Simulation summary

- free-standing (011) slab of polar orthorhombic (Pca21) Hf0.5Zr0.5O2 with 8 cation layers, [001] polar axis, Hf and Zr on alternating atomic planes, HF adsorbed on both surfaces at 1 per 37 Å² each: r2SCAN+rVV10 (remark: not checked against measurements; it may have no barrier to the lower form; only metastable) deviation of the cation interplanar spacing d_7,8 from its bulk value (planes indexed from the surface with positive polarization charge) -11.4 %